Calculated properties

Si: the Si(001) surface with 1 As, 2 Cl and 2 H added, structure b749a8; PBEsol; energy relative to the starting structure: -3.25 eV